Computed values

Calculations on a (10-10)-oriented surface of rhombohedral barium zirconate (R-3c) (3.4 Å slab) with HSEsol yield an E<sub>vac</sub> − E<sub>CBM</sub> of 1.52 eV.